First-principles data

Crystal	Symmetry	experiment	Theory	Result
Mg$_2$Cd$_3$S$_5$	I-4m2	-	r²SCAN+rVV10	calculated density 3.79 g/cm^3; decomposition energy ΔE$_d$ (compound minus competing phases) 25 meV atom⁻¹; E$_{coh}$ per atom 3.42 eV per atom
LiBiF4	I41/a	-	r²SCAN+rVV10	calculated density 6.31 g/cm^3; decomposition energy ΔE$_d$ (compound minus competing phases) 11 meV atom⁻¹; E$_{coh}$ per atom 4.12 eV per atom
Sn$_6$SiO$_8$	P6$_3$mc	-	r²SCAN	calculated density 5.24 g/cm^3; decomposition energy ΔE$_d$ (compound minus competing phases) 45 meV atom⁻¹; E$_{coh}$ per atom 4.81 eV per atom
Ruddlesden-Popper Sr$_3$Fe$_2$O$_6$	-	-	r²SCAN+U	calculated density 5.14 g/cm^3; decomposition energy ΔE$_d$ (compound minus competing phases) -19 meV atom⁻¹
La$_3$Co	Pnma	-	r²SCAN	calculated density 6.59 g/cm^3; decomposition energy ΔE$_d$ (compound minus competing phases) 29 meV atom⁻¹; E$_{coh}$ per atom 4.15 eV per atom; density of states at the Fermi energy 0.94 per eV per atom
Cd2TeSe	P-4m2	-	r²SCAN+rVV10	calculated density 5.71 g/cm^3; decomposition energy ΔE$_d$ (compound minus competing phases) 15 meV atom⁻¹; E$_{coh}$ per atom 2.57 eV per atom
Sr4AlTaO8	Cmmm	-	r²SCAN	calculated density 6.02 g/cm^3; decomposition energy ΔE$_d$ (compound minus competing phases) -6 meV atom⁻¹; E$_{coh}$ per atom 6.23 eV per atom
4H-SnSe$_2$	-	SnSe2 (trigonal, P-3m1): density = 6.01 g/cm³	vdW-DF-cx	calculated density 5.98 g/cm^3; decomposition energy ΔE$_d$ (compound minus competing phases) -24 meV atom⁻¹
Cr$_8$Hf$_7$WF$_{48}$	I4/mmm	-	r²SCAN+U	calculated density 4.15 g/cm^3; decomposition energy ΔE$_d$ (compound minus competing phases) 76 meV atom⁻¹
Ba$_{16}$Al$_{31}$AsO$_{64}$	P1	-	r²SCAN	calculated density 4.12 g/cm^3; decomposition energy ΔE$_d$ (compound minus competing phases) 15 meV atom⁻¹; E$_{coh}$ per atom 6.21 eV per atom
MgPd	P4/mmm	-	r²SCAN	calculated density 6.93 g/cm^3; E$_{coh}$ per atom 3.62 eV per atom; density of states at the Fermi energy 0.323 per eV per atom
NiSnO3	R-3	-	r²SCAN+U	calculated density 6.71 g/cm^3; decomposition energy ΔE$_d$ (compound minus competing phases) 52 meV atom⁻¹
ScVO$_4$	P-1	ScVO4 (I41/amd): density = 3600 kg/m³, or 3.6 g/cm³	r²SCAN+U	calculated density 3.13 g/cm^3; decomposition energy ΔE$_d$ (compound minus competing phases) 21 meV atom⁻¹
Ti$_3$VC$_4$	Cmmm	-	r²SCAN	calculated density 5.14 g/cm^3; decomposition energy ΔE$_d$ (compound minus competing phases) 14 meV atom⁻¹; E$_{coh}$ per atom 7.01 eV per atom; density of states at the Fermi energy 0.29 per eV per atom
MnMoTeO$_6$	P2$_1$2$_1$2	-	r²SCAN+U+rVV10	calculated density 5.19 g/cm^3; decomposition energy ΔE$_d$ (compound minus competing phases) 22 meV atom⁻¹
YBiV2O8	I-4m2	-	r²SCAN	calculated density 5.28 g/cm^3; decomposition energy ΔE$_d$ (compound minus competing phases) 5 meV atom⁻¹; E$_{coh}$ per atom 5.89 eV per atom
Y$_{17}$CrZr$_6$O$_{36}$	P1	-	r²SCAN	calculated density 5.19 g/cm^3; decomposition energy ΔE$_d$ (compound minus competing phases) 107 meV atom⁻¹; E$_{coh}$ per atom 7.14 eV per atom
ZrHg$_7$As$_{16}$	C2	-	r²SCAN+rVV10	calculated density 7.79 g/cm^3; decomposition energy ΔE$_d$ (compound minus competing phases) 182 meV atom⁻¹; E$_{coh}$ per atom 2.45 eV per atom; density of states at the Fermi energy 0.31 per eV per atom
CuHgSe$_2$	I-42d	-	r²SCAN+rVV10	calculated density 7.34 g/cm^3; decomposition energy ΔE$_d$ (compound minus competing phases) 41 meV atom⁻¹; E$_{coh}$ per atom 2.75 eV per atom; density of states at the Fermi energy 0.67 per eV per atom
MnFe$_{14}$Al	Cmmm	-	r²SCAN	calculated density 7.50 g/cm^3; decomposition energy ΔE$_d$ (compound minus competing phases) 37 meV atom⁻¹; E$_{coh}$ per atom 4.52 eV per atom; density of states at the Fermi energy 0.69 per eV per atom
SrB$_2$	P6/mmm	-	r²SCAN	calculated density 4.32 g/cm^3; E$_{coh}$ per atom 4.61 eV per atom; density of states at the Fermi energy 0.477 per eV per atom
Tl$_2$GeSe$_3$	P-1	density = 6.81 g/cm³ (triclinic, X-ray density)	r²SCAN	calculated density 6.51 g/cm^3; decomposition energy ΔE$_d$ (compound minus competing phases) -2 meV atom⁻¹; E$_{coh}$ per atom 3.06 eV per atom
GdAuGa$_2$	Cmcm	-	r²SCAN	calculated density 10.58 g/cm^3; decomposition energy ΔE$_d$ (compound minus competing phases) 7 meV atom⁻¹; E$_{coh}$ per atom 3.98 eV per atom; density of states at the Fermi energy 0.29 per eV per atom
MgTa2Pd9	I4/mmm	-	r²SCAN	calculated density 12.17 g/cm^3; decomposition energy ΔE$_d$ (compound minus competing phases) 51 meV atom⁻¹; E$_{coh}$ per atom 5.03 eV per atom; density of states at the Fermi energy 0.25 per eV per atom